Simulation summary

[PBEsol] ordered TiGe₀.₅Si₁.₅(100) slab [C2], 4.2 Å thick film: mean distance to the nearest neighbour = 2.468 Å, distance between the film's outermost nuclei = 2.459 Å, shortest distance between two atoms = 2.411 Å
[r2SCAN+D3(BJ)] ordered Hf₀.₄Zr₀.₆S₂ [C2/m], 2D slab, thickness 1 layer: mean distance to the nearest neighbour = 2.552 Å, height between the outermost atoms = 2.903 Å, lattice constant a = 3.664 Å, lattice constant b = 31.70 Å
[PBE+D3(BJ)] ordered HfSe₁.₅Te₀.₅ [Cm], 2D slab, thickness 1 layer: mean distance to the nearest neighbour = 2.703 Å, height between the outermost atoms = 3.439 Å, lattice constant a = 3.768 Å, lattice constant b = 6.535 Å
[PBEsol] indium monotelluride(101) slab [I4/mcm], 8.1 Å thick film: mean distance to the nearest neighbour = 2.870 Å, distance between the film's outermost nuclei = 6.213 Å, shortest distance between two atoms = 2.662 Å
[PBE+D3(BJ)] antimony trisulfide [R-3m], 2D slab, 2 monolayers: mean distance to the nearest neighbour = 2.707 Å, height between the outermost atoms = 15.58 Å, mean spacing of the layers = 9.085 Å
[PBEsol] GaAl₅(100) slab [C2/m], 6.0 Å thick film: mean distance to the nearest neighbour = 2.798 Å, distance between the film's outermost nuclei = 4.205 Å, shortest distance between two atoms = 2.794 Å
[PBE] Fe₂CoNi(100) slab [I4/mmm], 7.3 Å thick film: mean distance to the nearest neighbour = 2.478 Å, distance between the film's outermost nuclei = 5.472 Å, shortest distance between two atoms = 2.467 Å
[PBE] anatase-type ZrO2 [I41/amd], (001) surface, 10.8 Å film: mean distance to the nearest neighbour = 2.084 Å, distance between the film's outermost nuclei = 9.101 Å, shortest distance between two atoms = 2.078 Å